Computed values

Task: estimate the DFT-r2SCAN result for NiAs-type AlAs (P63/mmc) (+1% biaxial strain in the (0001) plane).
Answer: lattice constant a 3.799 Å, lattice constant c 5.869 Å, density 4.615 g/cm³, mean distance to the nearest neighbour 2.639 Å, shortest distance from As to its first shell of neighbours 2.639 Å and longest distance from As to its first shell of neighbours 2.639 Å
In experiments on unstrained AlAs (phase not stated), the density is 3760 kg/m³ (4 K).

Q: What does SevenNet-0 (machine-learned potential) give for CuGeP2 (Fdd2)?
A: The volume is 19.4 Å³ per atom.